Simulation summary

r2SCAN run on bare Cu(100), one impact of a neutral 50 eV Ar atom, incident along the normal, on a line that passes 0.95 Å from Cu at the top and 1.75 Å from Cu at the top, slab at 0 K, at the moment of the greatest force on the projectile (remark: not checked against measurements; one trajectory, not a mean) finished: potential energy with respect to the substrate at rest and the projectile at infinite separation = 19.80 eV
r2SCAN run on uncovered W(110) substrate, one impact of a neutral 75 eV Ar atom, incident along the normal, aimed at a point 0.1 Å from the highest W atom, on a line that passes 0.10 Å from W at the top and 1.48 Å from W 2.1 Å below the top, slab at 0 K, at the moment of the greatest force on the projectile (remark: not checked against measurements; one trajectory, not a mean) finished: potential energy with respect to the substrate at rest and the projectile at infinite separation = 62.87 eV
RPBE on r2SCAN geometries run on clean TiN(100) surface, one impact of a neutral 5 eV Cl atom, incident along the normal, on a line that passes 1.08 Å from N at the top and 1.12 Å from Ti 0.2 Å below the top, slab at 0 K, at the moment of the greatest force on the projectile (remark: not checked against measurements; one trajectory, not a mean) finished: potential energy with respect to the substrate at rest and the projectile at infinite separation = 3.43 eV
RPBE on r2SCAN geometries run on bare Al₂O₃(0001) in the α phase, one impact of a neutral 50 eV Ar atom, incident along the normal, aimed at a point 0.1 Å from the highest Al atom, on a line that passes 0.10 Å from Al at the top and 1.61 Å from O 0.1 Å below the top, slab at 0 K, at the moment of the greatest force on the projectile (remark: not checked against measurements; one trajectory, not a mean) finished: potential energy with respect to the substrate at rest and the projectile at infinite separation = 24.52 eV
RPBE on r2SCAN geometries run on Si(111), with one CH3 on each top Si atom, one impact of a neutral 25 eV Ar atom, incident along the normal, on a line that passes 1.03 Å from H 2.3 Å above the top and 1.30 Å from H 2.3 Å above the top, slab at 0 K, at the moment of the greatest force on the projectile (remark: not checked against measurements; one trajectory, not a mean) finished: potential energy with respect to the substrate at rest and the projectile at infinite separation = 16.63 eV
RPBE on r2SCAN geometries run on bare Si0.5Ge0.5(100), with buckled dimers (p(2×2)), one impact of a neutral 50 eV Ar atom, incident at 55° from the normal, on a line that passes 1.65 Å from Ge at the top and 1.99 Å from Ge 1.5 Å below the top, slab at 0 K, at the moment of the greatest force on the projectile (remark: not checked against measurements; one trajectory, not a mean) finished: potential energy with respect to the substrate at rest and the projectile at infinite separation = 11.41 eV
r2SCAN run on clean MgO(100) surface, one impact of a neutral 15 eV Ar atom, incident along the normal, on a line that passes 1.09 Å from O at the top and 1.11 Å from Mg at the top, slab at 0 K, at the moment of the greatest force on the projectile (remark: not checked against measurements; one trajectory, not a mean) finished: potential energy with respect to the substrate at rest and the projectile at infinite separation = 7.77 eV